Simulation summary

r2SCAN+rVV10//rev-vdW-DF2 gives the surface reaction CH$_3$C(C)CH_ads → CH$_3$CC_ads + CH_ads over Ru(10$\bar{1}$1) (remark: not checked against measurements) a reaction energy with each species adsorbed separately of -0.74 eV.